compound; space group; system; functional; remark; A({001})/A_total from the Wulff construction [%]
cesium superoxide; C2/m; -; DFT-r2SCAN; -; 0.0
SnCdLi2Se4; I-42m; -; r2SCAN+rVV10; with most of the surface rearranged; 21.4
Co8Mn; I4/mmm; face: (0 0 1); DFT-r2SCAN; -; 9
CdTi; P4/nmm; -; DFT-r2SCAN; -; 27.7
BiRh2Y5; I4/mcm; -; r2SCAN+rVV10; -; 21.4
InAu2Tb2; P4/mbm; -; r2SCAN+rVV10; -; 1
Na2MnO3; C2/m; face: (0 0 1); r2SCAN+rVV10; -; 1
AlCd2CuSe4; I-42m; -; r2SCAN+rVV10; -; 2.9
stannite Cu2HgSnSe4; I-42m; -; r2SCAN+rVV10; -; 20.8
BaAgSn3; I4mm; -; r2SCAN+rVV10; -; 2.7
Cr2Ce3N6; I4/mmm; -; DFT-r2SCAN; -; 9.3
CdLi2SiTe4; I-42m; -; r2SCAN+rVV10; with most of the surface rearranged; 15.5
AlCd2CuTe4; I-42m; -; r2SCAN+rVV10; -; 3.1
stannite GaZn2CuSe4; I-42m; -; r2SCAN+rVV10; -; 2.2
NbTe4; P4/mcc; -; r2SCAN+rVV10; -; 1
Li2HgSiSe4; I-42m; -; r2SCAN+rVV10; with most of the surface rearranged; 4
palladium monotelluride; P42/m; -; r2SCAN+rVV10; with most of the surface rearranged; 9
In4BiSe3; I4/mmm; -; r2SCAN+rVV10; -; 9.7
TaZrN2; P4/mmm; -; DFT-r2SCAN; -; 21.7
Ta2Ba3S7; I4/mmm; -; DFT-r2SCAN; -; 39
Ga3AuK; I4mm; -; r2SCAN+rVV10; -; 5.4
In4AsTe3; I4/mmm; -; r2SCAN+rVV10; -; 8.9
Ga3CdSr; I-4m2; -; r2SCAN+rVV10; -; 0.1